{"formula": "Si-N hydrolysis in Si(NH2)3-NHSiH3 (SiN cluster model, aqueous, ethylenediamine-assisted)", "case": "3 additional explicit water molecules, 1 M etchant, associative mechanism", "xc": "LC-ωPBE-D3(BJ)/SMD//B3LYP-D4", "remark": "this method missed its lab check", "Gibbs free energy of association of the separated reactants into the reactant complex at 25 °C [kJ mol⁻¹]": 14.9, "free energy of the Si–O bond-forming transition state TS1 relative to the isolated reactants at 25 °C [kJ mol⁻¹]": 65.5, "Gibbs free energy of the first intermediate (adduct) relative to the separated reactants at 25 °C [kJ mol⁻¹]": 58.9, "Gibbs free energy change from the isolated reactants to the second transition state (hydrogen transfer) at 25 °C [kJ mol⁻¹]": 57.8, "ΔG(IM2) relative to isolated reactants (adduct, T = 25 °C) [kJ mol⁻¹]": 57.1, "free energy of the H-transfer transition state TS3 relative to the isolated reactants at 25 °C [kJ mol⁻¹]": 52.4}
{"formula": "aqueous oxidation of the Si-H bond of Si(SiH3)(NH2)(OH)-H (a cluster model of silicon with nitrogen) by HO2⁻", "case": "explicit solvation by 3 extra waters, 1 molar etchant, oxidation in more than one elementary step", "xc": "DLPNO-CCSD(T)/CBS//B3LYP-D4 plus ωB97M-V/SMD solvation", "remark": "this method missed its lab check", "Gibbs free energy of association of the separated reactants into the reactant complex at 25 °C [kJ mol⁻¹]": -4.0, "free energy of the Si–O bond-forming transition state TS1 relative to the isolated reactants at 25 °C [kJ mol⁻¹]": 22.1, "free energy of the adduct intermediate relative to the isolated reactants at 25 °C [kJ mol⁻¹]": 2.7, "ΔG‡ of TS2 for H transfer with O–H formation, Si–H cleavage and O–O cleavage at 25 °C, measured from the separated reactants [kJ mol⁻¹]": 36.9, "Gibbs free energy of the product complex relative to the separated reactants at 25 °C [kJ mol⁻¹]": -457.1}
{"formula": "aqueous oxidation of the Ge-Ge bond of GeH3-GeH3 (a cluster model of germanium) by H2O2", "case": "oxidation by a one-step mechanism, 1 mol dm⁻³ etchant, 3 explicit water molecules added", "xc": "LC-ωPBE-D3(BJ)/SMD//B3LYP-D4", "remark": "this method missed its lab check", "Gibbs free energy of association of the separated reactants into the reactant complex at 25 °C [kJ mol⁻¹]": 28.6, "Gibbs energy of the transition state relative to the separated reactants (2 Ge-O bonds form, Ge-Ge breaks, O-O breaks and 4 H transfers, 25 °C) [kJ/mol]": 213.0, "Gibbs free energy of the product complex relative to the separated reactants at 25 °C [kJ mol⁻¹]": -328.1}
{"formula": "the aqueous cleavage of the Si-N bond of Si(OH)3-NHBH2 (a cluster model of SiBN) by HF", "case": "3 further explicit waters, etchant at 1 mol/L, associative path", "xc": "PBE0-D3(BJ)/SMD//B3LYP-D4", "remark": "this method missed its lab check", "Gibbs free energy of association of the separated reactants into the reactant complex at 25 °C [kJ mol⁻¹]": 13.0, "first transition-state free energy with respect to infinitely separated reactants (silicon–fluorine bond formation and hydrogen transfer, 25 °C) [kJ mol⁻¹]": 60.4, "free energy of the adduct intermediate relative to the isolated reactants at 25 °C [kJ mol⁻¹]": 36.3, "relative Gibbs energy of TS2 (Si-N cleavage and H transfer, 25 °C, separated reactants = 0) [kJ mol⁻¹]": 69.3, "Gibbs free energy of the product complex relative to the separated reactants at 25 °C [kJ mol⁻¹]": -44.5}